{"formula": "In₅P₃As₂", "sg": "C2, No. 5", "xc": "SevenNet-l3i5+D3(BJ) (machine-learned potential)", "θD from elastic constants [K]": 269.4}
{"formula": "Y₄ZnAl₃ (110)", "sg": "P4/mmm, No. 123", "case": "thickness t = 10.0 Å", "xc": "r2SCAN", "mean NN distance [Å]": 3.060, "separation of the film's two opposite outermost atomic planes [Å]": 7.959, "min. internuclear distance [Å]": 3.008}
{"formula": "caesium hexafluoroplatinate(IV) (Cs₂PtF₆)", "sg": "P-3m1, No. 164", "case": "(11-20)-oriented surface, thickness t = 9.3 Å", "xc": "r2SCAN", "conduction band minimum below the vacuum level [eV]": 4.07}
{"formula": "Ti₂Rh₃Cu", "sg": "P-3m1, No. 164", "xc": "HISS", "DOS within ~0.4 eV of EF [states/eV per atom]": 0.192}
{"formula": "Ti₃IrCo₂", "sg": "P-3m1, No. 164", "xc": "PBEsol", "lowest ω_opt(Γ) (< 0 if imaginary) [cm-1]": 73.61}
{"formula": "TiV2C2", "case": "(11-20) film, about 7 Å thick (on the ordered crystal's own axes), with Zr for the outermost Ti", "xc": "PBEsol", "vacuum work function [eV]": 3.44}
{"formula": "Ti4WGe3", "sg": "I4/mcm", "case": "(101) surface, 4.5 Å film", "xc": "optB88-vdW", "DOS within ~0.2 eV of EF [states/eV per atom]": 1.024}
{"formula": "kesterite copper zinc tin sulphide", "case": "S-site C (C_S), 1-in-16 replacement", "xc": "DD-PBE0", "calculated widest DOS gap near the Fermi level EF [eV]": 0.411, "calculated gap between the highest occupied and lowest unoccupied levels [eV]": 0.000}